At the GGA-PBEsol level, CsKNiF6 (F-43m) shows a formation enthalpy of -2.21 eV per atom. At the GGA-PBE level, Al3PAs2 (Cc) shows a formation enthalpy of -0.53 eV per atom. At the rSCAN level, O<sub>6</sub>PbTe<sub>2</sub> (P2<sub>1</sub>/c) (remark: doubtful: it includes the strain energy of another functional's geometry) shows a formation enthalpy of -1.06 eV per atom. At the PBE+D3(BJ) level, PdPt<sub>3</sub>Te<sub>4</sub> (Cm) shows a formation enthalpy of -0.30 eV per atom.